Task: estimate the PBEsol result for monoclinic Al1 Cd2 Ga1 O8 Sc2 (space group Pm, monoclinic).
Answer: Cd-site bond length averaged over the 4 nearest neighbours 2.157 angstrom

Q: What does PBEsol give for orthorhombic Mn1 N2 Si1 (space group Pna2$_1$, orthorhombic) (+1% (010) biaxial strain)?
A: The net magnetic moment μ is 0.00 Bohr magnetons per atom.

Task: estimate the PBE result for trigonal Al6 As3 P1 Sb2 (space group P3m1, trigonal) (external pressure of 2 GPa).
Answer: V/N 24.4 A^3/atom

Q: What does PBEsol give for tetragonal lutetium titanium aluminum oxide (LuTiAl$_2$O$_6$) (space group P4/mmm, tetragonal)?
A: The V/N is 9.5 A^3/atom.

Q: What does MACE-MPA-0 (machine-learned potential) give for orthorhombic C1 Ge1 Si1 Sn1 (space group Pmm2, orthorhombic) (remark: doubtful: it relaxed to a cell whose proportions differ from the given one's by over 8%)?
A: The V/N is 18.1 A^3/atom.

Task: estimate the HSE06 result for wurtzite InN (space group P63mc).
Answer: calculated E$_g$ 0.72 eV
In the lab, it shows a band gap of 0.7 eV (approximate).

Task: estimate the LDA result for trigonal Al2 S1 Se1 (space group P$\bar{3}$m1, trigonal) (constrained to the Ga$_2$SeS lattice).
Answer: Hill shear modulus 23.06 GPa, Hill-averaged Young's modulus 57.93 GPa, c$_{11}$ 105.2 GPa, c$_{12}$ 27.79 GPa and c$_{13}$ 15.76 GPa

Q: What does PBEsol give for wurtzite MgO (space group P63mc) (+2.25% shear strain between [1-100] and [11-20])?
A: The calculated E$_g$^dir is 3.366 eV.
In experiments on unstrained MgO (magnesia, Fm-3m), the band gap is 7.8 eV.

Q: What does MS2 give for rhombohedral zirconium titanium niobium nitride (ZrTiNb$_2$N$_4$) (space group R3m, rhombohedral) (-2% (0001) biaxial strain)?
A: The electronic DOS in a window of about ±0.2 eV centered on the Fermi energy is 0.430 states/eV per atom.

Task: estimate the PBEsol result for trigonal yttrium lutetium oxide (YLuO$_3$) (space group P3m1, trigonal) (uniaxial [0001] strain of +0.8%).
Answer: average lateral strain -0.193 %

Q: What does AM05 give for cubic CsPbBr3 (space group Pm-3m) (-0.75% biaxial strain in the (001) plane)?
A: The m$_e$* is 0.20 m₀.

Task: estimate the SevenNet-0 (machine-learned potential) result for Cd2Au2O5 (space group P-3m1) (remark: doubtful: it includes the strain energy of another functional's geometry).
Answer: E$_{form}$ -0.31 eV atom⁻¹

Task: estimate the PET-OMat-S (machine-learned potential) result for orthorhombic vanadium sulfide (V$_2$S$_5$) (space group Pmmn, orthorhombic).
Answer: V/N 27.3 A^3/atom

Q: What does PET-MAD-S 1.6 (machine-learned potential) give for trigonal Cd5 Hg1 Se2 Te4 (space group P3m1, trigonal)?
A: The V/N is 33.1 A^3/atom.

Task: estimate the PET-MAD-S 1.6 (machine-learned potential) result for ZrTaSi2 (space group P21/m) (remark: without LO-TO splitting).
Answer: top zone-centre optical mode 436 cm⁻¹

Q: What does PBE give for corundum-type In$_2$O$_3$ (space group R$\bar{3}$c, rhombohedral) (-0.5% (10$\bar{1}$0) biaxial strain)?
A: The m$_e$* is 0.14 m₀.
Experiment gives unstrained In2O3 (Ia-3) an electron mass of 0.3 m_e (density-of-states).

Task: estimate the SCAN result for rhombohedral indium gallium aluminum arsenide (In$_2$Ga$_2$AlAs$_5$) (space group R3m, rhombohedral) (remark: doubtful: the gap is so narrow that the bands may be crossed or inverted).
Answer: calculated E$_g$^dir 0.077 eV

Task: estimate the PBEsol result for a two-dimensional (2D) nanosheet of tin lead oxide (Sn$_3$PbO$_4$) (-1.6% in-plane uniaxial strain perpendicular to the shortest lattice vector).
Answer: strain energy per atom 2.201 meV per atom and uniaxial stress as force per unit width (positive for tension) -1.212 N/m

Task: estimate the PBEsol result for LiHg3 (space group P63/mmc) (+3.6% biaxial strain in the (0001) plane).
Answer: electronic DOS in a window of about ±0.2 eV centered on the Fermi energy 0.294 states/eV per atom and direction-averaged in-plane stress σ$_{ip}$ (positive for tension) 1.398 GPa

Q: What does MACE-MPA-0 (machine-learned potential) give for tetragonal O4 Si1 Sn1 (space group I4$_1$md, tetragonal) (uniaxial [001] strain of -0.5%)?
A: The V/N is 10.3 A^3/atom.

Q: What does PBEsol give for monoclinic scandium aluminum oxide (ScAl$_3$O$_6$) (space group Cm, monoclinic) (constrained to the GaAl$_3$O$_6$ lattice)?
A: The calculated E$_g$ is 4.18 eV.

Q: What does HSE06@PBE give for orthorhombic barium lead zirconium oxide (BaPbZr$_2$O$_6$) (space group Amm2, orthorhombic) (external pressure of 3 GPa)?
A: The calculated E$_g$^dir is 5.280 eV.

Task: estimate the PET-OMAD-S+D3(BJ) (machine-learned potential) result for monoclinic hafnium titanium sulfide (Hf$_3$TiS$_8$) (space group P2/m, monoclinic) (remark: without LO-TO splitting).
Answer: top zone-centre optical mode 349 cm⁻¹

Q: What does r2SCAN give for hexagonal C3 Mo1 Si2 (space group P6$_3$mc, hexagonal)?
A: The electronic DOS in a window of about ±0.4 eV centered on the Fermi energy is 0.281 states/eV per atom.